Simulation summary

Calculations on the reaction MoO2Br2* → MoOBr2* + O* on Mo(110) with r²SCAN+rVV10//rev-vdW-DF2 (remark: this method puts whole depositions too far uphill) yield a reaction energy (each species adsorbed separately) of -0.15 eV. With transition-state theory on optB88-vdW//r²SCAN+rVV10, we obtain for the reaction RuO4 → RuO4* (in which the surface's Si-N bond parts) at a full inhibitor layer of 2,2,6,6-tetramethyl-3,5-heptanedione (enol) (bound by Hthd + NH2* → C11H19O2* + NH3; 1.7 per nm²) on NH2/NH-terminated amorphous Si3N4 (4.3 NH2/nm², 4.3 NH/nm²) (surface cell area 1.16 nm², p = 10 Pa) (remark: not checked against measurements; a structure isn't fully relaxed; from a constrained structure, not a true saddle; its edge-sharing tetrahedra may be unusually reactive; its electronic state is in doubt; one patch of a glass that a learned potential made; other bonds change too; the final products' energy is unknown; the slab has a lower form; with estimated vibrations) a log10 of the net rate per site in s⁻¹, ignoring competing reactions (150 °C) of -38.8, a log10 of the net rate per site in s⁻¹, ignoring competing reactions (250 °C) of -31.2 and a log10 of the net rate per site in s⁻¹, ignoring competing reactions (350 °C) of -26.0. With RPBE, we obtain for atomic H adsorbed on TiN(111), with a full layer of NH in the places of the next N (coverage 1.08 per nm²) (remark: not checked against measurements; an idealized termination) an adsorption energy (negative if bound) of -1.98 eV and an adsorption energy (against half a free H2 molecule) of 0.30 eV. Calculations on a Mo atom (bonded to O and 4 Cl, and to Ni of the surface) of intact adsorbed MoOCl4 on clean NiAl(110) slab (areal coverage of 1.08 per square nanometer) with PBEsol ΔSCF on r²SCAN+rVV10 geometries (remark: not checked against measurements; may be in another magnetic state; at best metastable, as a reacted form is lower; less sure for a transition metal in a compound) yield a core-level Mo 3d5/2 binding-energy shift (relative to Mo bonded to O and 4 Cl in gaseous MoOCl4, after adding the adsorbate-free surface's work function) of -5.82 eV.